Simulation summary

formula; symmetry; case; theory; remark; conduction band minimum below the vacuum level [eV]; experimental value
rocksalt AgCl(001); -; 8.2 Å thick film; DFT-r2SCAN; -; 4.06; AgCl (Fm-3m): electron affinity = 3 eV
Bi2Sb2S3Se3; -; neutral S-on-Bi antisite (3-fold site) in a sheet, supercell size: 30 atoms; HISS; doubtful; 4.92; -
K2CuVSe4; Fddd; (100) surface, 5.5 Å film; DFT-r2SCAN; -; 3.67; -
Ba2Bi2S5(110); C2/m; 9.7 Å thick film; vdW-DF-cx; -; 2.58; -
SrO2(100); Immm; 14.7 Å thick film; DFT-r2SCAN; -; 1.24; -
SnTe; Pnma; 2D slab, 2-layer-thick film; r²SCAN+rVV10; -; 3.56; SnTe (cubic, Fm-3m): electron affinity = 4.5 eV (298 K)
fergusonite SmNbO4(010); -; 5.5 Å thick film; DFT-r2SCAN; -; 6.23; -
HfZrTi2S8; -; 2D slab; TM; -; 5.58; -